Computed values

orthorhombic Cs3H2F (space group No. 71)
functional: r2SCAN meta-GGA
bulk elastic modulus: 14 GPa

tetragonal Mn2Fe2Co3 (space group No. 139)
functional: DFT (PBEsol)
bulk elastic modulus: 226 GPa

orthorhombic ordered GaP0.4Sb0.6 (space group No. 44)
functional: DFT (PBEsol)
bulk elastic modulus: 62 GPa

AuAlTe2 (space group I-42d)
functional: DFT-LDA
bulk elastic modulus: 63 GPa

tetragonal Mo5Cr4 (space group No. 139)
functional: SevenNet-l3i5 (machine-learned potential)
bulk elastic modulus: 235 GPa

SrYAgSSe2 (space group Cmcm)
functional: r2SCAN meta-GGA
bulk elastic modulus: 54 GPa

monoclinic Pt2CoNi3Cu6 (space group No. 8)
functional: MACE-MPA-0 (machine-learned potential)
bulk elastic modulus: 167 GPa

trigonal Fe2Rh3Cu (space group No. 164)
functional: DFT (PBEsol)
bulk elastic modulus: 221 GPa

Hf2Zr4GaSb2 (space group Amm2)
functional: r2SCAN meta-GGA
bulk elastic modulus: 121 GPa

quaternary Heusler TiFeCoSn
functional: MACE-MPA-0 (machine-learned potential)
bulk elastic modulus: 164 GPa

ZrAu2Al (space group P63/mmc)
functional: PET-OMat-S (machine-learned potential)
bulk elastic modulus: 133 GPa

antiferrodistortive SrTiO3
functional: DFT (PBEsol)
bulk elastic modulus: 182 GPa
experimental value: SrTiO3 (Pm-3m): bulk modulus 176 GPa

monoclinic In2BiSe (space group No. 12)
functional: DFT (PBEsol)
bulk elastic modulus: 54 GPa

Sn4PSe3 (space group I4/mmm)
functional: PET-MAD-S 1.6 (machine-learned potential)
bulk elastic modulus: 57 GPa

monoclinic ordered Sr0.5Ca0.5N2 (space group No. 5)
functional: DFT (PBEsol)
bulk elastic modulus: 70 GPa

rhombohedral ordered AlAs0.375P0.125Sb0.5 (space group No. 166)
functional: PET-MAD-S 1.6 (machine-learned potential)
bulk elastic modulus: 75 GPa